Simulation summary

Ta3CsO6 (0001) surface (R-3, No. 148) | r²SCAN+rVV10 | ionisation energy: 1.87 eV
VNiKS4 (001) surface (P42/mnm, No. 136), no spin | r²SCAN+U+rVV10 | ionisation energy: 4.43 eV
BiAgS2 (103) surface (P4/mmm, No. 123) | r²SCAN+rVV10 | ionisation energy: 4.74 eV
TiAlO3 (0001) surface (R-3, No. 148) | r²SCAN | ionisation energy: 3.33 eV